DFT results

Task: estimate the HSE06 ΔSCF on r²SCAN geometries result for the gallium–nitrogen complex (Ga(Al)–N(i)) in aluminium nitride (charge -3, atom: Ga with 4 N at 1.93 to 1.97 Å, part of the defect) (remark: such values missed their lab check, which had only other elements).
Answer: ΔEB(Ga 2p) relative to Ga_Al (q = 0) -1.49 eV

Task: estimate the HSE06 on r²SCAN+rVV10 geometries result for (Sc, F)-codoped Pbcn Hf0.5Zr0.5O2 with 3.12% of the cations replaced by Sc and 1.56% of the anions by F (stress-free, one quasi-random Zr16Hf15ScO63F cell) (remark: not checked against measurements).
Answer: shift of the highest occupied level from its position in the polar Pca2_1 phase, using anion alignment -0.39 eV and CBM position referenced to the CBM of the polar Pca21 phase, using anion alignment 0.16 eV

Task: estimate the r²SCAN+rVV10 with HSE06 band edges result for Ag on Mg's site in MgZnSe2 [P-4m2] (an ordered alloy, with the pure elements as reservoirs) (remark: not checked against measurements).
Answer: defect formation energy with EF halfway between the VBM and CBM 3.12 eV and q minimizing the formation energy E_f(q) at EF = Eg/2 above the VBM -1 e

Q: What does r²SCAN+rVV10 give for Re6/MoS2 monolayer, freestanding, with 1 in 16 top S atoms vacant (lowest form found, unreacted with the surface) (remark: this method missed its lab check; each separated part has a vacancy of its own; rests on an intact structure that is metastable against reacting with the surface)?
A: The detachment energy of one atom to an isolated adatom is 1.62 eV, the reaction energy for dissociation into adsorbed fragments of 4 and 2 atoms is 2.13 eV and the reaction energy for dissociation into adsorbed fragments of 3 and 3 atoms is 3.77 eV.

Q: What does HSE06 ΔSCF on r²SCAN+rVV10 geometries give for a C atom (in C4H13N2Si; bonded to 3 H and N; one of 4 alike) of the adsorbed product of the step O-H* + SiH(NMe2)3 → O-SiH(NMe2)2* + HNMe2 on (0001) face of wurtzite-structure ZnO after hydroxylation, carrying 5.6 OH bridges per nm² (coverage 0.92 per nm²) (remark: its lab check passed, but had no case like this; the slab has an unscreened polarization field; the slab's own field lowers the top's lines by roughly 0.2 eV against the substrate's; the product may have lower forms)?
A: The C 1s binding energy (referenced to the vacuum level of the adsorbate-free surface, calibrated to one measured line) is 289.59 eV.

Task: estimate the HISS + transition-state theory with r²SCAN prefactors result for one Cl atom replacing one O atom in a-InGaZnO4 cooled at a rate of 3 K ps⁻¹ (mean over sites) (remark: a learned potential made the glass; not checked against measurements; a lower hop is often missed; one hop doesn't show how mobile it is).
Answer: log10 of the lowest-barrier Cl jump rate, s⁻¹, charge state +1, T = 100 °C -17.7, log10 of the lowest-barrier Cl jump rate, s⁻¹, charge state +1, T = 250 °C -8.8 and log10 of the lowest-barrier Cl jump rate, s⁻¹, charge state +1, T = 400 °C -3.9

Task: estimate the ωB97M-V//ωB97X-D3(BJ) result for the gas-phase dissociative electron attachment e⁻ + CrO2(OH)(OtBu) → CrO2(OtBu) + OH⁻ (remark: not checked against measurements; the double hybrid and the other functionals disagree).
Answer: thermodynamic energy threshold E_thr at 0 K 1.50 eV

Task: estimate the RPBE//r²SCAN+rVV10 result for the reaction La(PEt3)* + PEt3(g) → La(PEt3)2* at a top La atom (originally bonded to 8 Cl) on (10-10) LaCl3 (1.96 nm² cell) (remark: not checked against measurements; a state may be metastable).
Answer: ΔE_rxn for the ligand-uptake step 0.98 eV

Task: estimate the PBEsol with a finer k-mesh on r²SCAN+rVV10 geometries result for a shorted FeCAP made of (001)-oriented Pca21 Hf0.5Zr0.5O2 and (111)-oriented, titanium-terminated TiN electrodes (8 cation planes thick, ordered alloy, rock-salt TiN strained to fit the film, abrupt single-domain model, polarization counted from cubic fluorite, with 1/2 O added and 1/2 H added for each outermost cation at its top interface, polarized toward the top interface) (remark: the same calculation in HSE06 missed its lab check).
Answer: Φn (P pointing away from the interface) 0.78 eV, Φn (P pointing toward the interface) 0.91 eV, hole barrier height for polarization directed away from the interface 3.28 eV and hole SBH at the interface on the head side of the polarization vector 3.15 eV

Task: estimate the HSE06 on r²SCAN geometries result for cubic SrTiO3 (Pm-3m) with Ta on 12.5% of the Ti sites (2.1×10²¹ cm⁻³) (periodic array of neutral dopants, at the undoped r2SCAN lattice, no spin-orbit coupling) (remark: not checked against measurements; forms that distort the whole host were lower; unreliable, as the coarse k-mesh may polarize the carriers falsely).
Answer: valence-band-edge spin splitting ΔEv (minority − majority) -0.009 eV and CBM spin splitting (minority − majority) 0.054 eV

Task: estimate the RPBE//r²SCAN+rVV10 result for the ligand transfer O* + BBr3 → O-BBr2* + Br*, which hands Br to a top Mg atom (originally bonded to 5 O) on adsorbate-free MgO(100) (1.41 nm² cell) (remark: not checked against measurements).
Answer: E_ads of the reactant prior to reaction (more negative = stronger binding) -1.13 eV

Task: estimate the ωB97M-V/C-PCM//B3LYP-D4 result for the aqueous reaction of HF with Si(NH2)2(OH)–NHSiH3 (a molecular model of silicon nitride) to cleave the Si–N linkage (no further explicit waters, etchant at 1 mol/L, an alternative to the lowest path found, associative path) (remark: this method missed its lab check; ωB97M-V's Si-N barriers are far below those from measured etch rates).
Answer: Gibbs free energy barrier at 25 °C (largest rise from the reactants or any preceding minimum) 121.5 kJ/mol

Q: What does r²SCAN with semicore states give for an O atom (bonded to 3 Ga at 1.81 to 2.12 Å) in amorphous In-Ga-Zn oxide (In:Ga:Zn = 1:4:1) (defect-free, quenched sample 6) (remark: such values missed their lab check; a learned potential made the glass)?
A: The nuclear quadrupole coupling constant C_Q of ¹⁷O is 5.06 MHz.

Task: estimate the rev-vdW-DF2 result for an ordered monolayer of the thiol C12H23F3S (R-SH → RS* + ½ H2, R = 12,12,12-trifluorododecyl) on adsorbate-free Pt(111) surface (4.28 molecules per nm², 2 per cell) (remark: this kind of calculation missed its lab check; such changes were mostly too negative).
Answer: ΔΦ -0.50 eV

Task: estimate the r2SCAN result for the magnesium–magnesium complex (Mg(Zr)–Mg(Zr)) in monoclinic zirconium(IV) oxide (charge -2) (remark: such values missed their lab check).
Answer: initial-state chemical shift of the oxygen 1s binding energy, referenced to the perfect lattice, for the atom with the higher value of 2 distinct kinds lying 3.0 Å from the centre of the defect -0.53 eV, initial-state O 1s BE shift vs. pristine bulk (one atom at 3.1 Å from the defect center, lower-valued of 2 distinct environments there) -0.75 eV, initial-state chemical shift of the oxygen 1s binding energy, referenced to the perfect lattice, for the atom with the higher value of 2 distinct kinds lying 3.1 Å from the centre of the defect 1.95 eV, initial-state O 1s core-level binding energy shift relative to the pristine crystal for an atom 3.2 Å from the defect center -0.67 eV, initial-state O 1s core-level binding energy shift relative to the pristine crystal for an atom 3.8 Å from the defect center -0.69 eV and initial-state O 1s core-level binding energy shift relative to the pristine crystal for an atom 3.9 Å from the defect center -0.52 eV

Q: What does ωB97X-D3(BJ) give for the gas-phase silylation TaCp(CO)4 + SiH4 → Ta(SiH3)(CO)4 + CpH (remark: an atom bridges the metal and another atom in the product)?
A: The entropy of reaction at 298 K and 1 bar is 40.6 J/(mol K) and the vibrational zero-point term in ΔrH is 3.2 kJ/mol.

Task: estimate the HSE06 on r²SCAN+rVV10 geometries result for carbon-doped polar orthorhombic HfO2 (space group Pca2_1), C on 1.56% of anion sites, compensating V_O on 1.56% of O sites (stress-free, Hf32CO62 cell, uniform polarization reversal through the tetragonal structure) (remark: not checked against measurements).
Answer: ferroelectric switching barrier 47.4 meV per formula unit

Task: estimate the r²SCAN ΔSCF on r²SCAN+rVV10 geometries result for a surface Hf atom (bonded to 6 O; 1.7 Å below the adsorbate-free surface's top heavy atom) beside reacted Sn(NMe2)4 (turned into C8H25N4Sn (with H from the slab, on Hf and N)) on aminated m-HfO2(001) with 3.8 bridging NH2/nm² and 3.8 bridging OH/nm² (coverage 0.95 per nm²) (remark: its lab check passed, but had no case like this; the surface is metastable, as it has a lower form; other products may be lower; less sure for a transition metal in a compound).
Answer: hafnium 4f7/2 core-electron binding energy shift (ΔCEBE) from the same level in the substrate -0.44 eV, Hf 4f7/2 CLS in the initial-state approximation, relative to the substrate peak -0.51 eV and final-state term of ΔEB(Hf 4f7/2) relative to the substrate peak 0.07 eV

Task: estimate the DD-PBE0 on HSE06 geometries result for the cadmium–scandium complex (Cd(Ga)–Sc(Ga)) in gallium mononitride (charge 0, spin 1/2, about Cs symmetry, nucleus: N with 3 Ga at 1.95 Å and 1 Cd at 2.28 Å, with the most spin).
Answer: isotropic part of the nitrogen-14 hyperfine tensor 18.3 MHz, ¹⁴N dipolar HFCC A_dip (A∥ = A_iso + 2A_dip) 25.5 MHz, ¹⁴N quadrupole coupling constant e²qQ/h 3.41 MHz and spin-up minus spin-down electron count in the atom's Voronoi cell 0.524 electrons

Q: What does HSE06+rVV10 on r²SCAN+rVV10 geometries give for one Sr atom on free-standing monolayer 1H-MoSe2 with two Se vacancies, one in each face and as close as they can be (where it lands, in a periodic sheet of 79 atoms)?
A: The highest occupied level relative to vacuum on the atom side is -4.60 eV and the LUMO energy referenced to vacuum at the atom-bearing face is -3.38 eV.

Q: What does r²SCAN+rVV10 give for a polar orthorhombic Hf0.5Zr0.5O2(111) thin film (space group Pca2_1) with platinum (111) top and bottom electrodes shorted together (6 cation planes thick, ordered alloy, fcc Pt strained to fit the film, abrupt single-domain model, polarization counted from cubic fluorite, with 1 O added for each outermost cation at its top interface, at the top electrode) (remark: this method missed its lab check; an electrode reconstructed; includes any change in the interface's bonding)?
A: The ΔφBn on switching P from pointing toward the electrode to pointing away from it is -0.30 eV and the eff. screening length is -0.041 angstrom.

Task: estimate the ωB97M-V/SMD//B3LYP-D4 result for the first intermediate in the aqueous oxidation of the Si-Si bond of Si(OH)-Si at a corner of a ten-atom cage cut from silicon and capped with H, as on a (111) face (a cluster model of silicon) by H2O2 with NH3 (3 further explicit waters, etchant at 1 mol/L, its parts already together, multistep oxidation; at this point: adduct).
Answer: Si–Si(leaving group) Wiberg bond index 0.88, IAO partial charge of the central Si 0.80 e and IAO charge q(Si) of the leaving atom 0.14 e

Task: estimate the rev-vdW-DF2 result for the band of the rock of CH3 bonded to Ru and Si (the 2nd highest in wavenumber of 3 such; one mode per cell) at the reacting site after the step SiHMe3 → SiMe3* + H* on bare ruthenium (0001) substrate (1.0 nm² cell) (remark: such values missed their lab check in r2SCAN+rVV10; the product may have lower forms).
Answer: harmonic vibrational frequency 752 cm^-1

Task: estimate the HSE06-D3(BJ)//r²SCAN+rVV10 result for the reaction O-GaMe2* + OH → O-GaMe(CH2)* + H2O (hydrogen abstraction by a radical; following O-H* + GaMe3 → O-GaMe2* + CH4; the grafted Ga is bonded to one O and one OH of the surface) on α-cristobalite SiO2(101) with a single-silanol density of 4.9 nm⁻² (1.63 nm² cell) (remark: not checked against measurements).
Answer: energy of the separated products relative to the separated reactants -0.71 eV, energy of reaction with all products still adsorbed, relative to the isolated reactants -0.92 eV and volatile by-product desorption energy 0.21 eV